First-principles data

Calculations on Y on the Zr site (Y_{Zr}) in ordered Hf0.5Zr0.5C in R-3m (under +1% of biaxial strain in the (0001) plane ({111} on the underlying cubic axes), 1 in 8) with DFT-r2SCAN yield a near-Fermi-level density of states (DOS, window half-width ≈ 0.4 eV) of 0.151 states/eV per atom.
Calculations on TiVGeSi3 in C2 with DFT-PBE yield a near-Fermi-level density of states (DOS, window half-width ≈ 0.4 eV) of 0.367 states/eV per atom.
With DFT-PBEsol, we obtain for the (010) surface of orthorhombic PtSi in Pnma (7.2 Å film) a near-Fermi-level density of states (DOS, window half-width ≈ 0.4 eV) of 0.393 states/eV per atom.
Calculations on Ni2In3 in P-3m1 with DFT (LDA) yield a near-Fermi-level density of states (DOS, window half-width ≈ 0.4 eV) of 0.359 states/eV per atom.
With DFT-r2SCAN, we obtain for Ru2CoNiAl4 in Cmmm a near-Fermi-level density of states (DOS, window half-width ≈ 0.4 eV) of 0.450 states/eV per atom.
Calculations on substitutional Hf (Hf_{Ti}) (11-fold site) in titanium (Ti) in P6/mmm (5.56% Hf) with DFT-PBEsol yield a near-Fermi-level density of states (DOS, window half-width ≈ 0.4 eV) of 1.137 states/eV per atom.
Calculations on Ga5P2N2As in Cm with PBE+D3(BJ) yield a near-Fermi-level density of states (DOS, window half-width ≈ 0.4 eV) of 0.030 states/eV per atom.
With DFT-PBE, we obtain for Bi substituting for Ge (site 3 of 3) in SnSi5C3Ge3 in P3m1 (1 in 9) a near-Fermi-level density of states (DOS, window half-width ≈ 0.4 eV) of 0.150 states/eV per atom.
With DFT (LDA), we obtain for NbMoS4 in Cm (remark: doubtful) a near-Fermi-level density of states (DOS, window half-width ≈ 0.4 eV) of 0.439 states/eV per atom.
With GFN1-xTB (tight binding), we obtain for B on the Si site (B_{Si}) (site 1 of 5) in CSi5 in P-6m2 (3.33% B) a near-Fermi-level density of states (DOS, window half-width ≈ 0.4 eV) of 0.132 states/eV per atom.
Calculations on a neutral Al vacancy (V_{Al}) (site 7 of 8) in Ti3MoAl8 in Imm2 (24-atom cell) with DFT-PBE yield a near-Fermi-level density of states (DOS, window half-width ≈ 0.4 eV) of 0.556 states/eV per atom.
Calculations on Fe on the Ni site (Fe_{Ni}) in CoNiB in Ima2 (1 in 8) with DFT-r2SCAN yield a near-Fermi-level density of states (DOS, window half-width ≈ 0.4 eV) of 0.656 states/eV per atom, a spin polarization near the Fermi level of -54.90 %, a total spin magnetic moment of the cell of 15.16 μ_B and a maximum site-projected spin moment of 2.708 μ_B.
With rev-vdW-DF2, we obtain for Sb substituting for W in TaWTe4 in P-6m2 (1 in 4) a near-Fermi-level density of states (DOS, window half-width ≈ 0.4 eV) of 0.598 states/eV per atom.
With AM05, we obtain for ThCr2Si2-type LaPd2As2 a near-Fermi-level density of states (DOS, window half-width ≈ 0.4 eV) of 0.355 states/eV per atom.
Calculations on Si substituting for Sb in β-AgMgSb in P4/nmm (1 in 8) with revPBE yield a near-Fermi-level density of states (DOS, window half-width ≈ 0.4 eV) of 0.315 states/eV per atom.
With DFT-PBE, we obtain for the AuAl(010) surface in P21/m (7.0 Å film) a near-Fermi-level density of states (DOS, window half-width ≈ 0.4 eV) of 0.333 states/eV per atom.
With rVV10, we obtain for S on the Br site (S_{Br}) (site 1 of 2) in ordered RuCl1.5Br1.5 in Amm2 (16.7% S) (remark: doubtful: the average over energy may be far from the value at the Fermi level itself, and can even change the other way) a near-Fermi-level density of states (DOS, window half-width ≈ 0.4 eV) of 0.662 states/eV per atom.
With AM05, we obtain for W2HfTiO8 in Pmmm a near-Fermi-level density of states (DOS, window half-width ≈ 0.4 eV) of 0.466 states/eV per atom.
Calculations on BiScSTe2 in R3m with DFT (LDA) yield a near-Fermi-level density of states (DOS, window half-width ≈ 0.4 eV) of 0.246 states/eV per atom.
Calculations on a neutral Y vacancy (V_{Y}) in YHg in Pm-3m (32-atom cell) with DFT (LDA) yield a near-Fermi-level density of states (DOS, window half-width ≈ 0.4 eV) of 0.914 states/eV per atom.
Calculations on FeGe2TaO6 in Fm-3m with DFT-r2SCAN (remark: doubtful) yield a near-Fermi-level density of states (DOS, window half-width ≈ 0.4 eV) of 0.449 states/eV per atom and a spin polarization near the Fermi level of -31.56 %.
Calculations on NbWMo2Se8 in P-6m2 with r2SCAN+rVV10 yield a near-Fermi-level density of states (DOS, window half-width ≈ 0.4 eV) of 0.225 states/eV per atom.
With DFT-PBEsol, we obtain for a 2D sheet of HfSn2STe2Se3 a near-Fermi-level density of states (DOS, window half-width ≈ 0.4 eV) of 0.215 states/eV per atom and an alloy formation energy referenced to the corresponding HfSn2SSe5 and HfSn2STe5 sheets of 3.864 meV/atom.
With DFT-PBE, we obtain for Ge on the Al site (Ge_{Al}) (4-fold site) in AlGaNAs in P3m1 (25% Ge) a near-Fermi-level density of states (DOS, window half-width ≈ 0.4 eV) of 0.210 states/eV per atom.